Calculated properties

Calculations on the S–O complex (S_Ge–Oᵢ) in diamond-cubic Ge (space group Fd3̄m, no. 227) (at the measured lattice, charge 0, C1 symmetry, atom: the defect's O, with 2 Ge as neighbours) with r²SCAN yield a ∠(Ge–O–Ge) of 131 deg.